- TiN [Fm-3m], Co<sub>i</sub> diffusion: r²SCAN (remark: not checked against measurements) migration barrier in all three dimensions 1.13 eV, formation energy of the highest transition state for Co migration, referenced to bulk Co 7.29 eV